Simulation summary

According to DFT (r2SCAN), Ta5Mn4Ir (space group P4/mmm) has an elastic modulus C44 of 100.8 GPa, a Poisson's ratio (Voigt–Reuss–Hill average) of 0.331, a longitudinal sound velocity vl (polycrystalline) of 5.088 km s⁻¹, a speed of sound (shear waves, polycrystal) of 2.555 km s⁻¹ and a Debye temperature (elastic) of 349.8 K. According to SCAN+rVV10, Cs2NaRuC6N6 (space group Fm-3m) has a total magnetic moment per atom of 0.06 Bohr magnetons per atom. At the AM05 level, Ni2Cu3 (space group Immm) (+2% (100) biaxial strain, out-of-plane dimension fixed) shows an electronic density of states near the Fermi level (within about 0.2 eV) of 1.005 states/eV per atom and a largest single-site spin moment (m_max) of 0.148 μ_B. At the WC level, Ta2Cd (space group I4/mmm) shows an electronic density of states near the Fermi level (within about 0.2 eV) of 1.118 states/eV per atom and a mean Fermi speed of 3.142 10⁵ m/s. According to DFT-PBEsol, HfZr2VS8 (space group C222) has a volume per atom of 21.4 Å3/atom. At the hybrid DFT (HSE06) level, B2 IrAl (space group Pm-3m) (+1.5% uniaxial strain along [001]) shows a calculated band-gap energy of 0.00 eV. At the PET-MAD-S 1.6 (machine-learned potential) level, Nb4MoGe3 (space group I4/mcm) shows a volume per atom of 16.3 Å3/atom. According to DFT (LDA), InSiTe3 (space group P-31m) (+1% (0001) biaxial strain, out-of-plane dimension fixed) has a calculated band-gap energy of 0.33 eV. At the rSCAN level, K2PtCl6 (space group P4/mnc) shows a calculated min. direct gap of 2.039 eV. According to SevenNet-l3i5 (machine-learned potential), PdPt3Ge8 (space group Pm-3m) has an enthalpy of formation of -0.31 eV per atom. At the PBEsol+DMFT level, RhBiSe (space group P2_13) (at p = 1.5 GPa) shows a long-time d-shell moment in the paramagnet (maximum over sites) of 0.000 μ_B and a maximum instantaneous local moment of a d shell of 1.159 μ_B. According to PET-OMAD-S (machine-learned potential), ordered InP0.875Sb0.125 (space group P-4m2) has an elastic modulus C44 of 39.08 GPa, a Poisson's ratio (Voigt–Reuss–Hill average) of 0.295, an empirically estimated Vickers hardness of 4.389 GPa, a longitudinal sound velocity vl (polycrystalline) of 4.499 km s⁻¹, a speed of sound (shear waves, polycrystal) of 2.425 km s⁻¹ and a Debye temperature (elastic) of 270.7 K. At the GW (G₀W₀@r2SCAN) level, CsLiZrF6 (space group P312) (+3% biaxial strain in the (0001) plane) shows a calculated band-gap energy of 10.77 eV. At the DFT-PBEsol level, W4MoGe3 (space group I4/mcm) shows a volume per atom of 14.9 Å3/atom. According to DFT (r2SCAN), RbKMoCl4Br2 (space group C2) (-1.2% strain applied along the [001] axis) has a volume per atom of 29.4 Å3/atom. At the hybrid DFT (HSE06) level, tetragonal zircon BiVO4 (space group I4_1/amd) (+2.25% [001] uniaxial strain, lateral dimensions fixed) shows a calculated band-gap energy of 3.92 eV.